Simulation summary

* ordered ZnS$_{0.5}$Se$_{0.5}$ [P3m1], P3m1 chemical order, 25% hetero-pairs: Stillinger-Weber (force field) E − E(P63mc ordering) -2.197 meV atom⁻¹
* spinel cadmium indate [Fd$\bar{3}$m]: DFT (PBEsol) calculated electronic band gap 0.98 eV
* FeNbAs$_{2}$Cl$_{2}$ [P$\bar{6}$m2], spin-unpolarized: DFT (PBE) (remark: doubtful: it includes the strain energy of another functional's geometry) energy relative to the ferromagnetically initialized state -1.06 meV per Fe atom
* BaCaSn$_{2}$O$_{6}$ [P4mm]: MACE-MPA-0 (machine-learned potential) (remark: without LO-TO splitting) highest optical phonon frequency at Γ 713 cm⁻¹